Crystal, Space group, Case, Functional, Remark, Result
Ba₄Mg₃, "Cmmm, #65", -, hybrid DFT (HSE06), -, density of states within about 0.4 eV of the Fermi energy 1.158 states/eV per atom
ordered Rb₀.₅K₀.₅IO₃, "Pm, #6", "neutral missing oxygen atom (v_O) (3-fold site), supercell size: 30 atoms, reference: pure elements", DFT-PBEsol, doubtful: two programs disagree under PBEsol, formation enthalpy 1.71 eV
W₂CoNi₂Si₄, "Imm2, #44", -, hybrid DFT (HSE06), -, V/N 13.8 Å³/atom
MnSn₄Te₅, "I4, #79", "neutral missing tellurium atom (v_Te) (next to 2 Mn and 4 Sn), calculated in a cell of 30 atoms", hybrid DFT (HSE06), "not the ground state; doubtful: the moment doesn't fit the electron count, so bands are partly filled on this k-mesh", calculated highest occupied to lowest unoccupied eigenvalue gap 0.000 eV; total spin moment ms of the cell 13.5 μB; highest spin magnetic moment among all atomic sites 4.646 μB
Cs₄CrTe₄, "I4̄2m, #121", -, MACE-MPA-0 (machine-learned potential), -, V/N 51.1 Å³/atom
ordered InAs₀.₄Sb₀.₆, "C2/m, #12", "(110) slab, 7.8-Å-thick slab", DFT-PBEsol, "doubtful: the cells may differ in a second way, such as a distortion that only some of them made, so their differences needn't come from the stated change", mean nearest-neighbor separation 2.757 Å
ordered In₀.₅Al₀.₅P₀.₈₇₅As₀.₁₂₅, "P2, #3", "tin on the phosphorus site (Sn_P) (site 3 of 5), 1-in-14 replacement", DD-r²SCANH, doubtful, calculated largest gap near EF 0.642 eV; total spin moment ms of the cell 1 μB
MoCo5Pt6, Immm, "(001) surface, 5.7 Å film", DFT-PBEsol, -, calculated Eg 0.00 eV
Ti6C5, C2/m, "(110) surface, 8.7 Å film", hybrid DFT (HSE06), doubtful: it includes the strain energy of another functional's geometry, surface energy γ 3.00 J m⁻²
ordered Y₂Si₀.₅Ge₀.₅Te, "P2/m, #10", "arsenic on the tellurium site (As_Te) (site 1 of 2), 1-in-8 replacement", DFT (r2SCAN), -, density of states within about 0.4 eV of the Fermi energy 0.289 states/eV per atom
In₂Te₃, "R3̄c, #167", "(0001) slab, 10.0-Å-thick slab", DFT-PBEsol, -, EA 5.30 eV
Mg3PtPd2Zn3, P-62m, "Cd substituting for Zn, 1 in 9", BEEF-vdW, -, density of states within about 0.4 eV of the Fermi energy 0.347 states/eV per atom
Mg₂Pd₃Zn₄, "C2/m, #12", "(001) slab, 15.0-Å-thick slab", DFT-PBEsol, -, surface energy γ 1.60 J m⁻²
Cu3SbSe4, I-42m, "Sn substituting for Cu (site 2 of 2), 1 in 12", N12, -, density of states within about 0.4 eV of the Fermi energy 0.419 states/eV per atom
ordered Ba₀.₂₅Ca₀.₇₅Pd₂, "P3m1, #156", "yttrium on the calcium site (Y_Ca) (next to 4 Ca and 12 Pd), 1-in-9 replacement", OFR2, doubtful: it includes the strain energy of another functional's geometry, energy of substitution -0.39 eV
delafossite CuGaO₂, -, "sodium on the gallium site (Na_Ga), dopant: Na, 7.69%", DFT (r2SCAN), -, lattice constant a 2.986 Å; c lattice constant 17.09 Å; average of the 6 shortest interatomic distances from the doping site 2.215 Å; per-atom volume change ΔV/V0 1.014 %
NiSi, Pmmn, "Mo substituting for Ni, 1 in 16", DFT (r2SCAN), -, density of states within about 0.4 eV of the Fermi energy 0.239 states/eV per atom
TaW₃, "Immm, #71", "(010) slab, 4.5-Å-thick slab", DFT (r2SCAN), -, mean nearest-neighbor separation 2.649 Å; z_max − z_min of the slab's atomic positions 2.401 Å; smallest interatomic separation 2.583 Å
4Hb-TaSe₂, "P6₃/mmc, #194", "antimony on the selenium site (Sb_Se) (site 2 of 2), 1-in-32 replacement", rVV10, "doubtful: the cells may differ in a second way, such as a distortion that only some of them made, so their differences needn't come from the stated change", density of states within about 0.4 eV of the Fermi energy 0.597 states/eV per atom
Fe₃GaSi₂, "P6/mmm, #191", "cobalt on the iron site (Co_Fe), dopant: Co, 16.7%", DFT-PBEsol, -, lattice constant a 4.894 Å; c lattice constant 3.743 Å; average of the 10 shortest interatomic distances from the doping site 2.402 Å; per-atom volume change ΔV/V0 -0.611 %
CaZnPtGe₂, "I4̄m2, #119", "(100) slab, 4.2-Å-thick slab", DFT (r2SCAN), doubtful, density of states within about 0.2 eV of the Fermi energy 0.353 states/eV per atom
MgZrRh, Pnma, "(100) surface, 11.1 Å film", OFR2, -, density of states within about 0.2 eV of the Fermi energy 0.635 states/eV per atom
Hg₃S₂Te, "Cc, #9", -, PET-OMAD-S (machine-learned potential), -, V/N 28.1 Å³/atom
W₂OF₈, "C2/m, #12", "tantalum on the tungsten site (Ta_W), 1-in-6 replacement", rVV10, -, density of states within about 0.4 eV of the Fermi energy 0.521 states/eV per atom
Sc₂ZnAl₂, "P4/mbm, #127", -, SG4, doubtful, density of states within about 0.2 eV of the Fermi energy 0.405 states/eV per atom
Ba₂PdCu₃Sb₄, "P4̄m2, #115", "neutral missing barium atom (v_Ba), supercell size: 30 atoms, reference: pure elements", PET-OMat-S (machine-learned potential), -, formation enthalpy 3.39 eV
ThZn₄, "I4/mmm, #139", "magnesium on the zinc site (Mg_Zn) (4-fold site), 1-in-20 replacement", N12, -, density of states within about 0.4 eV of the Fermi energy 0.607 states/eV per atom
Zr₁₀Ga₃Bi₃, "P6̄2m, #189", "neutral gallium antisite on the zirconium site (Ga_Zr) (next to 3 Bi, 2 Ga and 10 Zr), calculated in a cell of 32 atoms", hybrid DFT (HSE06), -, density of states within about 0.4 eV of the Fermi energy 0.491 states/eV per atom
Nb₅W₄Al, "P4/mmm, #123", -, DFT-PBEsol, without LO-TO splitting, top zone-centre optical mode 326 cm^-1
ZrNiInSe₃, "Cmcm, #63", "neutral missing nickel atom (v_Ni), supercell size: 36 atoms, reference: pure elements", DFT (r2SCAN), -, formation enthalpy 0.46 eV
In₂GaTeSe₂, -, "neutral missing gallium atom (v_Ga) (next to 1 In and 3 Te) in a sheet, calculated in a cell of 36 atoms", DFT (r2SCAN), -, out-of-plane distance between the outermost atoms 5.628 Å; mean radial displacement of the defect's first coordination shell (positive outward) -0.448 Å; maximum displacement of a host atom from its unrelaxed position 0.783 Å
Y₂BiSbO₈, "Cmmm, #65", "neutral missing oxygen atom (v_O) (next to 1 Sb and 2 Y), calculated in a cell of 24 atoms", DFT-PBEsol, -, calculated largest gap near EF 0.879 eV; calculated highest occupied to lowest unoccupied eigenvalue gap 0.270 eV